Computed values

Within ωB97M-V/C-PCM//B3LYP-D4, H<sub>3</sub>PO<sub>4</sub>-induced splitting of Ge(SiH<sub>3</sub>)(OH)<sub>2</sub>-SiH<sub>3</sub> (SiGe model cluster) at its Ge–Si bond under aqueous conditions (direct mechanism with no adduct intermediate, 3 additional explicit waters, etchant concentration 1 mol/L) (remark: this method missed its lab check) is found to have a G(reactant complex) − G(separated reactants) at 25 °C of 15.3 kJ mol⁻¹, a ΔG(INT) relative to isolated reactants (bond cleaved, new group on central atom, T = 25 °C) of 153.9 kJ mol⁻¹, a Gibbs energy ΔG at 25 °C of transition state 2 (2 hydrogen transfers) referenced to infinitely separated reactants of 167.2 kJ mol⁻¹ and a ΔG<sub>PC</sub> relative to isolated reactants (T = 25 °C) of -14.1 kJ mol⁻¹.
Within ωB97M-V/SMD//B3LYP-D4, the reaction of H<sub>3</sub>O⁺(aq) with the SiO<sub>2</sub> model cluster Si(OH)<sub>2</sub>F-OSiH<sub>3</sub> that hydrolyzes the Si–O bond (no further explicit waters, etchant at 1 mol/L, associative path) (remark: this method missed its lab check; with so few waters the separated reactants lie too high, so the etchant seems too reactive) is found to have a G(reactant complex) − G(separated reactants) at 25 °C of 7.5 kJ mol⁻¹, a G(TS1) − G(separated reactants) for Si–O bond formation with H transfer at 25 °C of 82.3 kJ mol⁻¹, a Gibbs free energy change for forming the intermediate adduct from the separated reactants at 25 °C of 53.6 kJ mol⁻¹, a G<sub>rel</sub>(TS2) at 25 °C (Si–O bond rupture, isolated reactants = 0) of 82.8 kJ mol⁻¹ and a ΔG<sub>PC</sub> relative to isolated reactants (T = 25 °C) of 42.5 kJ mol⁻¹.
the aqueous cleavage of the Si-N bond of Si(OH)3-NH2 (a cluster model of silicon nitride) by H2PO4⁻ (3 further explicit waters, etchant at 1 mol/L, associative path) was studied in r2SCAN-D4/SMD//B3LYP-D4 (remark: this method missed its lab check), where its G(reactant complex) − G(separated reactants) at 25 °C equals -4.5 kJ mol⁻¹, its Gibbs free energy of the first transition state (Si-O bond formation) relative to the separated reactants at 25 °C equals 8.1 kJ mol⁻¹, its Gibbs free energy change for forming the intermediate adduct from the separated reactants at 25 °C equals -41.9 kJ mol⁻¹, its G<sub>rel</sub>(TS2) at 25 °C (Si–N bond rupture, isolated reactants = 0) equals -14.0 kJ mol⁻¹ and its ΔG<sub>PC</sub> relative to isolated reactants (T = 25 °C) equals -65.9 kJ mol⁻¹.
Within ωB97M-V/C-PCM//B3LYP-D4, the aqueous oxidation of the Ge-Ge bond of Ge(GeH3)3-GeH3 (a cluster model of germanium) by H2O2 (3 further explicit waters, etchant at 1 mol/L, one-step oxidation) (remark: this method missed its lab check) is found to have a G(reactant complex) − G(separated reactants) at 25 °C of 46.6 kJ mol⁻¹ and a ΔG<sub>PC</sub> relative to isolated reactants (T = 25 °C) of -298.8 kJ mol⁻¹.
OH⁻ attack on a Zr(OH)<sub>2</sub>F-OZr(OH)<sub>3</sub> cluster representing ZrO<sub>2</sub> with Zr–O bond rupture in aqueous medium (microsolvated by 3 additional H2O, c(etchant) = 1 mol/L, bond hydrolysis) was studied in ωB97M-V/SMD//B3LYP-D4 (remark: this method missed its lab check; includes the metal's uptake of water; the metal may hold too few waters; forms with a further bridge, which can be much lower, were left out), where its G(reactant complex) − G(separated reactants) at 25 °C equals -109.6 kJ mol⁻¹, its free energy change from the separate reactants to the Zr-O bond-breaking transition state at 25 °C equals -54.0 kJ mol⁻¹ and its ΔG<sub>PC</sub> relative to isolated reactants (T = 25 °C) equals -91.0 kJ mol⁻¹.
Within PBE0-D3(BJ)/SMD//B3LYP-D4, Ge–H cleavage of GeH<sub>2</sub>(GeH<sub>3</sub>)-H by OH⁻ (germanium cluster model, aqueous) (direct mechanism with no adduct intermediate, 3 additional explicit waters, etchant concentration 1 mol/L) (remark: this method missed its lab check) is found to have a G(reactant complex) − G(separated reactants) at 25 °C of 28.7 kJ mol⁻¹, a ΔG(INT) relative to isolated reactants (bond cleaved, new group on central atom, T = 25 °C) of 111.2 kJ mol⁻¹, a relative Gibbs energy of TS2 (hydrogen transfer, 25 °C, separated reactants as zero) of 116.3 kJ mol⁻¹ and a ΔG<sub>PC</sub> relative to isolated reactants (T = 25 °C) of 21.9 kJ mol⁻¹.
the aqueous cleavage of the Si-C bond of Si(OH)3-CH3 (a cluster model of a low-k organosilicate) by two HF (3 further explicit waters, etchant at 1 mol/L, its parts already together, associative path) was studied in PBE0-D3(BJ)/SMD//B3LYP-D4 (remark: this method missed its lab check), where its G(reactant complex) − G(separated reactants) at 25 °C equals 16.9 kJ mol⁻¹, its Gibbs free energy of the first transition state (Si-F bond formation) relative to the separated reactants at 25 °C equals 69.5 kJ mol⁻¹, its Gibbs free energy change for forming the intermediate adduct from the separated reactants at 25 °C equals 62.9 kJ mol⁻¹, its second transition-state free energy at 25 °C for silicon–carbon bond cleavage with 2 hydrogen transfers, referenced to infinitely separated reactants equals 164.4 kJ mol⁻¹ and its ΔG<sub>PC</sub> relative to isolated reactants (T = 25 °C) equals -81.8 kJ mol⁻¹.
the aqueous cleavage of the Si-H bond of Si(SiH3)3-H (a cluster model of silicon) by water (3 further explicit waters, in pure water, associative path) was studied in DLPNO-CCSD(T)/CBS//B3LYP-D4 plus ωB97M-V/SMD solvation (remark: this method missed its lab check), where its G(reactant complex) − G(separated reactants) at 25 °C equals 24.3 kJ mol⁻¹, its Gibbs free energy change for forming the intermediate adduct from the separated reactants at 25 °C equals 143.2 kJ mol⁻¹, its Gibbs free energy of TS2 (Si–H cleavage and 2 H transfers) relative to the separated reactants at 25 °C equals 160.9 kJ mol⁻¹ and its ΔG<sub>PC</sub> relative to isolated reactants (T = 25 °C) equals -16.0 kJ mol⁻¹.
Within PBE0-D3(BJ)/SMD//B3LYP-D4, the aqueous cleavage of the Al-O bond of Al(OH)2(H2O)-OAl(OH)2(H2O) (a cluster model of Al2O3) by acetic acid (3 further explicit waters, etchant at 1 mol/L, a path on which the metal first binds the new group) (remark: this method missed its lab check; includes the metal's uptake of water; the metal may hold too few waters; forms with a further bridge, which can be much lower, were left out) is found to have a G(reactant complex) − G(separated reactants) at 25 °C of -16.4 kJ mol⁻¹, a G(TS1) − G(separated reactants) for Al–O bond formation with H transfer at 25 °C of 12.3 kJ mol⁻¹, a ΔG(INT) relative to isolated reactants (bond unbroken, new metal-bound group other than H₂O, T = 25 °C) of -35.7 kJ mol⁻¹, a G<sub>rel</sub>(TS2) at 25 °C (Al–O bond rupture, isolated reactants = 0) of 13.7 kJ mol⁻¹ and a ΔG<sub>PC</sub> relative to isolated reactants (T = 25 °C) of -16.9 kJ mol⁻¹.
the aqueous cleavage of the Ge-O bond of GeCl2(OH)-OGeH3 (a cluster model of GeO2) by HF with H3O⁺ (3 further explicit waters, etchant at 1 mol/L, its parts already together, associative path) was studied in LC-ωPBE-D3(BJ)/SMD//B3LYP-D4 (remark: this method missed its lab check), where its G(reactant complex) − G(separated reactants) at 25 °C equals 29.5 kJ mol⁻¹, its G(TS1) − G(separated reactants) for Ge–F bond formation with H transfer at 25 °C equals 47.0 kJ mol⁻¹, its G(first intermediate, adduct) − G(separated reactants) at 25 °C equals 36.1 kJ mol⁻¹, its free energy of intermediate 2 (an adduct) with respect to the isolated reactants at 25 °C equals 19.6 kJ mol⁻¹ and its ΔG<sub>PC</sub> relative to isolated reactants (T = 25 °C) equals 25.4 kJ mol⁻¹.
the aqueous cleavage of the B-O bond of B(OH)2-OB(OH)2 (a cluster model of B2O3) by water (3 further explicit waters, in pure water, associative path) was studied in ωB97M-V/C-PCM//B3LYP-D4 (remark: this method missed its lab check), where its G(reactant complex) − G(separated reactants) at 25 °C equals 5.4 kJ mol⁻¹, its Gibbs free energy of the first transition state (B-O bond formation) relative to the separated reactants at 25 °C equals 40.1 kJ mol⁻¹, its G(first intermediate, adduct) − G(separated reactants) at 25 °C equals 40.2 kJ mol⁻¹, its free energy of intermediate 2 (an adduct) with respect to the isolated reactants at 25 °C equals 52.0 kJ mol⁻¹, its free energy of adduct intermediate IM3 with respect to the isolated reactants at 25 °C equals 53.1 kJ mol⁻¹ and its ΔG(isolated reactants → B–O cleavage TS4) at 25 °C equals 54.2 kJ mol⁻¹.
Within LC-ωPBE-D3(BJ)/SMD//B3LYP-D4, neutral aqueous hydrolysis of Si(CH<sub>3</sub>)<sub>3</sub>–NHSiH<sub>3</sub> (a cluster mimicking SiCN) at the Si–N bond (microsolvated by 3 additional waters, in pure water, direct adduct-free channel) (remark: this method missed its lab check) is found to have a G(reactant complex) − G(separated reactants) at 25 °C of 18.4 kJ mol⁻¹, a free energy of activation (ΔG‡) measured from the separate reactants for Si-N bond rupture accompanied by Si-O bond formation and hydrogen transfer at 25 °C of 121.2 kJ mol⁻¹ and a ΔG<sub>PC</sub> relative to isolated reactants (T = 25 °C) of -11.8 kJ mol⁻¹.
Within r2SCAN-D4/SMD//B3LYP-D4, the aqueous cleavage of the In-O bond of In(OH)2(H2O)-OGa(OH)2(H2O) (a cluster model of an oxide of In, Ga, Zn or Sn, such as IGZO or ITO) by HF with H3O⁺ (3 additional explicit water molecules, 1 M preassociated etchant, incoming ligand binds to the metal first) (remark: this method missed its lab check; includes the metal's uptake of water; the metal may hold too few waters; forms with a further bridge, which can be much lower, were left out) is found to have a G(reactant complex) − G(separated reactants) at 25 °C of -117.6 kJ mol⁻¹, a Gibbs free energy of the first transition state (In-F bond formation) relative to the separated reactants at 25 °C of -87.3 kJ mol⁻¹, a ΔG(INT) relative to isolated reactants (bond unbroken, new metal-bound group other than H₂O, T = 25 °C) of -126.5 kJ mol⁻¹, a G<sub>rel</sub>(TS2) at 25 °C (In–O bond rupture, isolated reactants = 0) of -76.4 kJ mol⁻¹ and a ΔG<sub>PC</sub> relative to isolated reactants (T = 25 °C) of -118.1 kJ mol⁻¹.
the aqueous cleavage of the Si-O bond of Si(OH)3-OB(OH)3⁻ (a cluster model of borosilicate glass) by acid hydrolysis with H3O⁺ (3 extra explicit H2O, [etchant] = 1 M, associative pathway) was studied in ωB97M-V/C-PCM//B3LYP-D4 (remark: this method missed its lab check), where its G(reactant complex) − G(separated reactants) at 25 °C equals -41.7 kJ mol⁻¹, its Gibbs free energy of the first transition state (Si-O bond formation) relative to the separated reactants at 25 °C equals 14.5 kJ mol⁻¹, its Gibbs free energy change for forming the intermediate adduct from the separated reactants at 25 °C equals 10.3 kJ mol⁻¹, its G(TS2) − ΣG(isolated reactants) for Si–O bond breaking with 2 H transfers at 25 °C equals 25.3 kJ mol⁻¹ and its ΔG<sub>PC</sub> relative to isolated reactants (T = 25 °C) equals -30.5 kJ mol⁻¹.
Within LC-ωPBE-D3(BJ)/SMD//B3LYP-D4, the aqueous oxidation of the Si-Si bond of Si(OSiH3)(SiH3)(OH)-SiH3 (a cluster model of silicon with oxygen) by HO2⁻ (3 further explicit waters, etchant at 1 mol/L, multistep oxidation) (remark: this method missed its lab check) is found to have a G(reactant complex) − G(separated reactants) at 25 °C of -15.8 kJ mol⁻¹, a Gibbs free energy of the first transition state (Si-O bond formation) relative to the separated reactants at 25 °C of 18.9 kJ mol⁻¹, a Gibbs free energy change for forming the intermediate adduct from the separated reactants at 25 °C of 1.6 kJ mol⁻¹, a G(TS2) − G(separated reactants) for Si–O bond making, Si–Si and O–O bond breaking and H transfer at 25 °C of 36.8 kJ mol⁻¹ and a ΔG<sub>PC</sub> relative to isolated reactants (T = 25 °C) of -554.0 kJ mol⁻¹.
Within r2SCAN-D4/SMD//B3LYP-D4, the aqueous cleavage of the Ge-O bond of GeCl2(OH)-OGeH3 (a cluster model of GeO2) by water (3 further explicit waters, in pure water, associative path) (remark: this method missed its lab check) is found to have a G(reactant complex) − G(separated reactants) at 25 °C of 11.1 kJ mol⁻¹, a Gibbs free energy of the first transition state (Ge-O bond formation) relative to the separated reactants at 25 °C of 27.7 kJ mol⁻¹, a G(first intermediate, adduct) − G(separated reactants) at 25 °C of 8.2 kJ mol⁻¹, a relative Gibbs energy of TS2 (hydrogen transfer, 25 °C, separated reactants as zero) of 12.6 kJ mol⁻¹, a free energy of intermediate 2 (an adduct) with respect to the isolated reactants at 25 °C of 14.2 kJ mol⁻¹ and a free energy of adduct intermediate IM3 with respect to the isolated reactants at 25 °C of 12.4 kJ mol⁻¹.
F⁻-assisted hydrolysis of the Si–O bond in SiF<sub>3</sub>-OSiH<sub>3</sub> (SiO<sub>2</sub> cluster model) in aqueous solution (3 extra explicit H2O, [etchant] = 1 M, associative pathway) was studied in ωB97M-V/C-PCM//B3LYP-D4 (remark: this method missed its lab check), where its G(reactant complex) − G(separated reactants) at 25 °C equals 33.7 kJ mol⁻¹, its G(first intermediate, adduct) − G(separated reactants) at 25 °C equals -34.1 kJ mol⁻¹, its Gibbs free energy of TS2 (Si–O bond formation) relative to the separated reactants at 25 °C equals -19.2 kJ mol⁻¹, its free energy of intermediate 2 (an adduct) with respect to the isolated reactants at 25 °C equals -39.0 kJ mol⁻¹, its free energy of adduct intermediate IM3 with respect to the isolated reactants at 25 °C equals 2.4 kJ mol⁻¹ and its Gibbs free energy of TS4 (Si–F cleavage and H transfer) relative to the separated reactants at 25 °C equals 17.8 kJ mol⁻¹.
the reaction GeF<sub>3</sub>-GeH<sub>3</sub> + OH⁻ (Ge-Ge cleavage, aqueous, Ge cluster model) (3 extra explicit H2O, [etchant] = 1 M, associative pathway) was studied in LC-ωPBE-D3(BJ)/SMD//B3LYP-D4 (remark: this method missed its lab check), where its G(reactant complex) − G(separated reactants) at 25 °C equals 38.6 kJ mol⁻¹, its Gibbs free energy change for forming the intermediate adduct from the separated reactants at 25 °C equals -57.4 kJ mol⁻¹, its Gibbs energy of the second transition state relative to the separated reactants (Ge-O forms, Ge-Ge breaks and H transfer, 25 °C) equals 90.1 kJ/mol and its ΔG<sub>PC</sub> relative to isolated reactants (T = 25 °C) equals -71.9 kJ mol⁻¹.
Within r2SCAN-D4/SMD//B3LYP-D4, OH⁻ attack on a Ga(OH)<sub>2</sub>(H<sub>2</sub>O)-AsH<sub>2</sub> cluster representing GaAs with Ga–As bond rupture in aqueous medium (no further explicit waters, etchant at 1 mol/L, hydrolysis) (remark: this method missed its lab check; includes the metal's uptake of water; the metal may hold too few waters; with so few waters the separated reactants lie too high, so the etchant seems too reactive) is found to have a G(reactant complex) − G(separated reactants) at 25 °C of -97.0 kJ mol⁻¹, a relative Gibbs free energy of TS1 (Ga-O bond making, Ga-As bond breaking, 25 °C, separated reactants = 0) of -7.8 kJ mol⁻¹, a Gibbs energy of the intermediate relative to the separated reactants (with the bond broken and no new group other than water on the metal, 25 °C) of -30.6 kJ/mol and a ΔG<sub>PC</sub> relative to isolated reactants (T = 25 °C) of -94.2 kJ mol⁻¹.
the aqueous cleavage of the Hf-O bond of Hf(OH)3-OHf(OH)3 (a cluster model of HfO2) by oxalic acid (with 3 extra explicit water molecules and 1 M etchant, route where the new group first attaches to the metal) was studied in ωB97M-V/C-PCM//B3LYP-D4 (remark: this method missed its lab check; includes the metal's uptake of water; the metal may hold too few waters; forms with a further bridge, which can be much lower, were left out), where its G(reactant complex) − G(separated reactants) at 25 °C equals -118.1 kJ mol⁻¹, its Gibbs free energy of the first transition state (Hf-O bond formation) relative to the separated reactants at 25 °C equals -124.9 kJ mol⁻¹, its ΔG of the first intermediate (bond unbroken, new non-aqua ligand on the metal) vs. separated reactants at 25 °C equals -156.0 kJ mol⁻¹, its Gibbs free energy of TS2 (Hf–O bond formation) relative to the separated reactants at 25 °C equals -113.9 kJ mol⁻¹, its second-intermediate free energy referenced to the free reactants (bond not yet broken, entering group other than water bonded to the metal, 25 °C) equals -177.5 kJ mol⁻¹ and its ΔG<sub>PC</sub> relative to isolated reactants (T = 25 °C) equals -160.1 kJ mol⁻¹.
the wet-etch step in which aqueous OH⁻ breaks the Si-H bond of SiGe (modeled as the cluster SiH<sub>2</sub>(GeH<sub>3</sub>)-H) (3 extra explicit H2O, [etchant] = 1 M, associative pathway) was studied in LC-ωPBE-D3(BJ)/SMD//B3LYP-D4 (remark: this method missed its lab check), where its G(reactant complex) − G(separated reactants) at 25 °C equals 30.0 kJ mol⁻¹, its Gibbs free energy of the first transition state (Si-O bond formation) relative to the separated reactants at 25 °C equals 58.8 kJ mol⁻¹, its G(first intermediate, adduct) − G(separated reactants) at 25 °C equals 38.0 kJ mol⁻¹, its G<sub>rel</sub>(TS2) at 25 °C (Si–H bond rupture, isolated reactants = 0) equals 75.1 kJ mol⁻¹, its ΔG of the second intermediate vs. separated reactants (bond broken, new group bound to the center, 25 °C) equals 60.3 kJ mol⁻¹ and its ΔG<sub>PC</sub> relative to isolated reactants (T = 25 °C) equals -55.2 kJ mol⁻¹.
Within LC-ωPBE-D3(BJ)/SMD//B3LYP-D4, the aqueous cleavage of the Ge-F bond of [GeF5-F]²⁻ by water (3 further explicit waters, in pure water, dissociative path) (remark: this method missed its lab check; continuum solvation is poor at so high a charge) is found to have a G(reactant complex) − G(separated reactants) at 25 °C of 13.3 kJ mol⁻¹, a Gibbs energy of the first transition state relative to the separated reactants (Ge-F breaks, 25 °C) of 96.0 kJ/mol, a free energy of the bond-cleaved intermediate (no replacement group bound) with respect to the isolated reactants at 25 °C of 90.2 kJ mol⁻¹ and a ΔG<sub>PC</sub> relative to isolated reactants (T = 25 °C) of 34.5 kJ mol⁻¹.
the aqueous cleavage of the Ga-O bond of Ga(OH)2(H2O)-OSn(OH)3 (a cluster model of an oxide of In, Ga, Zn or Sn, such as IGZO or ITO) by OH⁻ (3 further explicit waters, etchant at 1 mol/L, hydrolysis) was studied in r2SCAN-D4/SMD//B3LYP-D4 (remark: this method missed its lab check; includes the metal's uptake of water; the metal may hold too few waters; forms with a further bridge, which can be much lower, were left out), where its G(reactant complex) − G(separated reactants) at 25 °C equals -120.6 kJ mol⁻¹, its free energy change from the separate reactants to the Ga-O bond-breaking transition state at 25 °C equals -100.6 kJ mol⁻¹ and its ΔG<sub>PC</sub> relative to isolated reactants (T = 25 °C) equals -102.8 kJ mol⁻¹.
Within DLPNO-CCSD(T)/CBS//B3LYP-D4 plus ωB97M-V/SMD solvation, the Si–O bond-breaking reaction of Si(SiH<sub>3</sub>)<sub>3</sub>-OH (a cluster representing silicon) with HF in water (3 extra explicit H2O, [etchant] = 1 M, associative pathway) (remark: this method missed its lab check) is found to have a G(reactant complex) − G(separated reactants) at 25 °C of 22.3 kJ mol⁻¹, a G<sub>rel</sub> of the 1st TS (Si–F formation with 2-fold H transfer, 25 °C, separated reactants as reference) of 85.8 kJ mol⁻¹, a Gibbs free energy change for forming the intermediate adduct from the separated reactants at 25 °C of 82.7 kJ mol⁻¹ and a ΔG<sub>PC</sub> relative to isolated reactants (T = 25 °C) of 11.5 kJ mol⁻¹.